* NaCl-type lutetium monosulfide, (001) facet, 8.0 Å thick layer: DFT-PBEsol surface energy 0.65 J/m²
* ordered In0.5Ga0.5Se0.5Te0.5 (space group R3m, rhombohedral), two-dimensional crystal, 2-layer: PBE+D3(BJ) cleavage energy 0.33 J/m²